Calculated properties

Within r2SCAN meta-GGA, orthorhombic BiPd$_{6}$Sb [Pmma, No. 51] is found to have a L* value of 80, an a* value of 0.00, a CIELAB b* (+ yellow, − blue) of 5 and a C*$_{ab}$ of 5.